Simulation summary

## SrAg5 (P6/mmm)
r2SCAN results
highest phonon frequency ω_max: 202 cm-1
average phonon frequency: 99 cm-1
Debye temp. (from avg. phonon frequency): 189 K
width of the largest phonon bandgap: 0 cm-1
vibrational energy at 0 K: 18.3 meV/atom
gravimetric heat capacity at constant volume (298 K): 0.234 J/(g K)